Simulation summary

TiSnS4 (Imma), (110) surface, 5.0 Å film | DFT (r2SCAN) | computed minimum direct band gap 1.188 eV
GaTeSiAs (P3m1) | vdW-DF-C09 | computed minimum direct band gap 0.315 eV